DFT results

Q: What does r²SCAN give for a Ga atom (bonded to 4 O; 3.59 Å from the defect) at an O vacancy with one H 2.6 Å away (charge -1; as H on metal; the missing O was bonded to 4 Zn; the metals nearest to the vacant site are Zn at 1.5 Å, Zn at 1.6 Å, Zn at 1.8 Å, Zn at 2.1 Å and Zn at 3.5 Å) in amorphous Ga-Zn oxide (Ga:Zn = 1:2) (remark: such values missed their lab check; a learned potential made the glass; metals trap two of the electrons, and in HSE06 such forms are almost never as stable as charge +1)?
A: The C_Q(⁷¹Ga) is 10.3 MHz and the asymmetry parameter η of the electric field gradient tensor is 0.44.